OH-terminated amorphous SiO2 (4.1 OH nm⁻²), band of the O-H stretch of hydrogen-bonded OH bonded to Si (the highest in wavenumber of 3 such; one mode per cell) at the reacting site after the step O-H* + Hf(NEtMe)4 → O-Hf(NEtMe)3* + HNEtMe, lateral cell size 1.5 nm² by r2SCAN+rVV10 (remark: not checked against measurements; one small patch, and a learned potential made the glass; the product may have lower forms) => absolute IR intensity A per cell (E-field perpendicular to the surface) 19 km/mol
H/Si(001)-(2×1) (fully covered apart from the reacting sites), band of the antisymmetric deformation of GeH3 bonded to Ge (2 modes per cell) at the reacting site after the step GeH4(g) → GeH3* + H* (at the two atoms of one dimer (bare Ge and bare Ge)), lateral cell size 2.4 nm² by PBEsol (remark: not checked against measurements; the product may have lower forms; rough, from few k-points) => in-plane IR intensity per cell (x + y) 92 km/mol
β-Si3N4(0001) covered with NH2 (6.0 nm⁻²) and NH (6.0 nm⁻²), band of the rock of NH2 bonded to Si (the lower in wavenumber of 2 such; one mode per cell) at the reacting site after the step N-H* + HfCp(NMe2)3 → N-Hf(C5H5)(NMe2)2* + HNMe2, lateral cell size 1.5 nm² by PBEsol (remark: not checked against measurements; the product may have lower forms; less sure, as it couples to atoms that were held; rough, from few k-points) => in-plane IR intensity per cell (x + y) 42 km/mol
hydroxylated m-HfO2(-111) with 2.3 terminal and 2.3 bridging OH groups per nm², band of the symmetric Mo-O stretch of O bonded to Hf and Mo (mixed with the skeletal bend at Hf bonded to seven O; one mode per cell) at the reacting site after the step O-H* + MoO2Cl2 → O-MoO2Cl* + HCl, lateral cell size 1.3 nm² by PBEsol (remark: not checked against measurements; the product may have lower forms) => absolute IR intensity A per cell (E-field perpendicular to the surface) 50 km/mol
Si0.5Ge0.5(100)-(2×1), with one H on each dimer atom, band of the rock of CH3 bonded to N (mixed with the antisymmetric deformation of CH3 bonded to N; the highest in wavenumber of 3 such; 3 modes per cell) at the reacting site after the step Si-H* + Hf(NMe2)4 → Si-Hf(NMe2)3* + HNMe2, 1.2 nm² cell by r2SCAN+rVV10 (remark: not checked against measurements; this method's intensities are noisy on Si and Ge, and weak ones by twofold or more; one random arrangement of the alloy; the product may have lower forms) => absolute IR intensity A per cell (E-field perpendicular to the surface) 11 km/mol
Ge(100)-(2×1) with the dangling bond of each dimer atom saturated by H, band of the bend of GeH bonded to three Ge (6 modes per cell) at the reacting site after the step Ge-H* + Hf(NMe2)4 → Ge-Hf(NMe2)3* + HNMe2, lateral cell size 1.3 nm² by PBEsol (remark: not checked against measurements; the product may have lower forms) => absolute IR intensity A per cell (E-field perpendicular to the surface) 1.1 km/mol
hydroxylated α-Al2O3(0001), with 15.3 bridging OH per nm², band of the bend of OH bonded to two Al (the 3rd highest in wavenumber of 3 such; 2 modes per cell) at the reacting site before the step O-H* + MoF6 → O-MoF5* + HF, 1.4 nm² cell by PBEsol (remark: not checked against measurements; less sure, as it couples to atoms that were held) => absolute IR intensity A per cell (E-field perpendicular to the surface) 10 km/mol